Calculated properties

Within hybrid DFT (HSE06), BaYTe₂ [R3̄m] is found to have a near-Fermi-level density of states (DOS, window half-width ≈ 0.2 eV) of 0.415 states/eV per atom and an average band velocity magnitude at E<sub>F</sub> of 6.125 10⁵ m/s. Ta<sub>3</sub>Cr [P4/mmm, #123] was studied in optPBE-vdW, where its average volume per atom equals 16.7 Å3/atom. FeNi<sub>4</sub> [Immm, #71] was studied in hybrid DFT (HSE06), where its average volume per atom equals 11.3 Å3/atom. Within DFT-PBEsol, GaAl<sub>2</sub>N<sub>3</sub> [Imm2, #44] is found to have a compression modulus of 197 GPa.